{"formula": "cadmium telluride (CdTe)", "case": "nearest-neighbor H_i–v_Te pair, charge +1, atom: Te with 4 Cd at 2.76 to 2.87 Å, 4.7 Å from the defect", "xc": "HSE06 ΔSCF on r2SCAN geometries", "remark": "such values missed their lab check, which had only other elements", "Te 3d core-level binding energy shift from the defect-free crystal [eV]": 0.38}